Simulation summary

* Mg3La4Zn [P4/mmm], neutral La vacancy (14-fold site), 32-atom cell: DFT-r2SCAN avg. 1NN radial relaxation around the defect (+ outward, − inward) -0.058 angstrom, greatest distance moved by any host atom 0.874 angstrom
* W3MoMn8 [P3m1], neutral W-on-Mn antisite (site 1 of 4), 36-atom cell: DFT-r2SCAN avg. 1NN radial relaxation around the defect (+ outward, − inward) 0.079 angstrom, greatest distance moved by any host atom 0.081 angstrom
* Pt2Cu3Zn3 [Pmmm], neutral zinc vacancy defect (VZn) (site 1 of 3), 32-atom host supercell: DFT-r2SCAN avg. 1NN radial relaxation around the defect (+ outward, − inward) -0.037 angstrom, greatest distance moved by any host atom 0.061 angstrom
* Sn2Si5CGe6 [P1], neutral tin vacancy defect (VSn), 42-atom host supercell: DFT-r2SCAN (remark: doubtful: the result may have an error that comes from the set-up or the analysis) avg. 1NN radial relaxation around the defect (+ outward, − inward) 0.297 angstrom
* CaYAu2Ga4 [Amm2], neutral gallium vacancy defect (VGa) (site 1 of 2), 32-atom host supercell: DFT-r2SCAN avg. 1NN radial relaxation around the defect (+ outward, − inward) -0.011 angstrom, greatest distance moved by any host atom 0.199 angstrom
* Y2Au4Zn5 [Fmmm], neutral zinc vacancy defect (VZn) (site 1 of 3), 33-atom host supercell: DFT-r2SCAN avg. 1NN radial relaxation around the defect (+ outward, − inward) -0.064 angstrom, greatest distance moved by any host atom 0.082 angstrom
* Ca2NiTe4O10Cl2 [P-1], neutral tellurium vacancy defect (VTe) (3-fold site), 38-atom host supercell: DFT-PBEsol avg. 1NN radial relaxation around the defect (+ outward, − inward) 0.263 angstrom, greatest distance moved by any host atom 0.650 angstrom
* LaIr6Sn4 [P-6m2], neutral tin vacancy defect (VSn) (9-fold site), 33-atom host supercell: DFT-r2SCAN avg. 1NN radial relaxation around the defect (+ outward, − inward) -0.362 angstrom, greatest distance moved by any host atom 0.606 angstrom
* PtSe [P42/m], neutral Pt vacancy (site 2 of 3), 32-atom cell: DFT-r2SCAN avg. 1NN radial relaxation around the defect (+ outward, − inward) 0.001 angstrom, greatest distance moved by any host atom 0.065 angstrom
* Ta2WSi2 [P4/mbm], neutral tantalum vacancy defect (VTa), 30-atom host supercell: DFT-r2SCAN avg. 1NN radial relaxation around the defect (+ outward, − inward) -0.169 angstrom, greatest distance moved by any host atom 0.240 angstrom
* NbCo4Pt [F-43m], neutral platinum vacancy defect (VPt), 24-atom host supercell: DFT-r2SCAN avg. 1NN radial relaxation around the defect (+ outward, − inward) 0.002 angstrom, greatest distance moved by any host atom 0.037 angstrom
* Ba2Pd6SnP [R-3m], neutral palladium vacancy defect (VPd), 30-atom host supercell: DFT-r2SCAN avg. 1NN radial relaxation around the defect (+ outward, − inward) 0.010 angstrom, greatest distance moved by any host atom 0.229 angstrom